DFT results

Cr3RuRh2 [P4/mmm]; r2SCAN meta-GGA; wavelength at the reflectance minimum: 470 nm; dip reflectivity R_dip: 56 %
HfNbZn₆ [P4/mmm]; r2SCAN meta-GGA; wavelength at the reflectance minimum: 540 nm; dip reflectivity R_dip: 39 %
Sc₃Pd₃Ge₂Si [P-62m]; r2SCAN meta-GGA; wavelength at the reflectance minimum: 480 nm; dip reflectivity R_dip: 39 %
Nb₂Pd₉Au [P4/mmm]; r2SCAN meta-GGA; wavelength at the reflectance minimum: 480 nm; dip reflectivity R_dip: 59 %
KLi2Au2As2 [R-3m]; r2SCAN meta-GGA; wavelength at the reflectance minimum: 450 nm; dip reflectivity R_dip: 26 %
Ac₂PtZn₃ [Pmm2]; r2SCAN meta-GGA; wavelength at the reflectance minimum: 420 nm; dip reflectivity R_dip: 36 %
Hf₂Ni₂Sn [Cmmm]; r2SCAN meta-GGA; wavelength at the reflectance minimum: 630 nm; dip reflectivity R_dip: 44 %
Sc₂Mg₂Cu₂AgZn [P-4m2]; r2SCAN meta-GGA; wavelength at the reflectance minimum: 450 nm; dip reflectivity R_dip: 38 %
ordered Sr₀.₅Ca₀.₅Si [Pmc2₁]; r2SCAN meta-GGA; wavelength at the reflectance minimum: 480 nm; dip reflectivity R_dip: 33 %
SrZrSb₂ [R-3m]; r²SCAN+rVV10; wavelength at the reflectance minimum: 540 nm; dip reflectivity R_dip: 29 %
Y8P3Te3Se [R-3m]; r²SCAN+rVV10; wavelength at the reflectance minimum: 560 nm; dip reflectivity R_dip: 25 %
Sr₂Pd₅Sb₂ [P4/mmm]; r2SCAN meta-GGA; wavelength at the reflectance minimum: 690 nm; dip reflectivity R_dip: 37 %
CuInTiS₄ [Imma]; r2SCAN meta-GGA; wavelength at the reflectance minimum: 530 nm; dip reflectivity R_dip: 23 %
La4ScTe5 [R-3m]; r²SCAN+rVV10; wavelength at the reflectance minimum: 480 nm; dip reflectivity R_dip: 12 %
MoSi [P2₁3]; r2SCAN meta-GGA; wavelength at the reflectance minimum: 620 nm; dip reflectivity R_dip: 38 %
Ba₂Ga₂Ge [C2/m]; r2SCAN meta-GGA; wavelength at the reflectance minimum: 390 nm; dip reflectivity R_dip: 40 %
Y₂Au₂Al [P4/mbm]; r2SCAN meta-GGA; wavelength at the reflectance minimum: 420 nm; dip reflectivity R_dip: 44 %
LiSrSnN [I4mm]; r2SCAN meta-GGA; wavelength at the reflectance minimum: 560 nm; dip reflectivity R_dip: 24 %
DyNiGa₂ [Cmcm]; r2SCAN meta-GGA; wavelength at the reflectance minimum: 400 nm; dip reflectivity R_dip: 43 %
ScHfAu6 [C2/m]; r2SCAN meta-GGA; wavelength at the reflectance minimum: 470 nm; dip reflectivity R_dip: 40 %
Sc5Ir4Cu [P4/mmm]; r2SCAN meta-GGA; wavelength at the reflectance minimum: 400 nm; dip reflectivity R_dip: 30 %
HfPtCu [Cmcm]; r2SCAN meta-GGA; wavelength at the reflectance minimum: 490 nm; dip reflectivity R_dip: 39 %
CaMn₂Ga₉ [P6/mmm]; r2SCAN meta-GGA; wavelength at the reflectance minimum: 550 nm; dip reflectivity R_dip: 56 %
TaMnCo₄ [F-43m]; r2SCAN meta-GGA; wavelength at the reflectance minimum: 410 nm; dip reflectivity R_dip: 51 %